Calculated properties

Ag3CoAl4 (space group P4/mmm) by DFT (PBEsol) => net magnetic moment μ 0.1 Bohr magnetons per atom